{"compound": "AuMoV2", "space_group": "P4/mmm", "system": "Hg-for-Au substitution (Hg_Au), site fraction 1/8", "method": "PBEsol", "density of electronic states g(E) within roughly 0.4 eV on either side of the Fermi level [states/eV per atom]": 1.055}
{"compound": "MnSe", "space_group": "R-3m", "system": "Sb-for-Se substitution (SbSe) (site 1 of 2), site fraction 1/12", "method": "PBEsol", "remark": "not the ground state", "density of electronic states g(E) within roughly 0.4 eV on either side of the Fermi level [states/eV per atom]": 0.714, "spin polarisation of the electronic states near the Fermi level [%]": -16.84, "total spin magnetic moment of the cell [μ_B]": 48.08, "largest on-site spin moment [μ_B]": 3.878}
{"compound": "In2CuAu8", "space_group": "Immm", "system": "(001) surface plane, 5.9 Å thick film", "method": "r2SCAN", "remark": "doubtful", "electron work function [eV]": 4.7}
{"compound": "K2CuPbN6O12", "space_group": "Fmmm", "system": "neutral Pb-on-K antisite, 44-atom cell, from the pure elements", "method": "PBEsol", "formation enthalpy [eV]": 2.5}
{"compound": "ordered ZnS0.375Se0.375Te0.25", "space_group": "P3m1", "system": "Bi-for-Te substitution (BiTe) (site 1 of 2), site fraction 1/6", "method": "PBEsol", "substitution energy [eV]": 1.7}
{"compound": "ordered GaP0.875As0.125", "space_group": "Fmm2", "system": "Ge-for-P substitution (GeP) (site 3 of 3), site fraction 1/14", "method": "PBEsol", "remark": "doubtful", "substitution energy [eV]": 1.4}
{"compound": "CuY3SiSe7", "space_group": "P63", "system": "neutral native Se interstitial (Se_i), 24-atom cell, chemical potentials of the pure elements", "method": "r2SCAN+D3(BJ)", "formation enthalpy [eV]": 2.1}
{"compound": "TaVRh6", "space_group": "P4/mmm", "method": "r2SCAN", "density of electronic states g(E) within roughly 0.4 eV on either side of the Fermi level [states/eV per atom]": 0.600}
{"compound": "cubic FeBaO3", "system": "Ni-for-Fe substitution (NiFe), site fraction 1/7", "method": "r2SCAN", "total spin magnetic moment of the cell [μ_B]": 24}
{"compound": "Mn3P", "system": "(001) film, about 9 Å thick", "method": "r2SCAN", "remark": "not the ground state; doubtful", "electron work function [eV]": 4.1}
{"compound": "Ni5FeMn4", "space_group": "P4/mmm", "system": "(101) surface plane, 10.7 Å thick film", "method": "PBEsol", "density of electronic states g(E) within roughly 0.2 eV on either side of the Fermi level [states/eV per atom]": 0.731, "largest on-site spin moment [μ_B]": 3.878}
{"compound": "Sr3CuSn3", "space_group": "P-1", "system": "neutral H interstitial, 28-atom cell", "method": "r2SCAN", "density of electronic states g(E) within roughly 0.4 eV on either side of the Fermi level [states/eV per atom]": 0.350}
{"compound": "CoHf2N2", "space_group": "I4/mmm", "system": "(001) surface plane, 17.4 Å thick film", "method": "r2SCAN", "density of electronic states g(E) within roughly 0.2 eV on either side of the Fermi level [states/eV per atom]": 0.356}
{"compound": "RbLi2SbSe4", "space_group": "I-42m", "system": "neutral Kr interstitial, 64-atom cell", "method": "HSE06", "computed largest energy gap near the Fermi level [eV]": 2.280, "computed energy separation between the highest filled and lowest empty states [eV]": 2.280}
{"compound": "Cu2HfSe3", "space_group": "P21/m", "system": "neutral Se vacancy (next to 3 Cu and 1 Hf), 24-atom cell, from the pure elements", "method": "MACE-MPA-0+D3(BJ) (machine-learned potential)", "formation enthalpy [eV]": 3.1}
{"compound": "NbTa4CN4", "space_group": "P3m1", "system": "neutral Ta vacancy (VTa) (site 2 of 4), 40-atom cell, chemical potentials of the pure elements", "method": "OFR2", "remark": "doubtful: it includes the strain energy of another functional's geometry", "formation enthalpy [eV]": 3.9}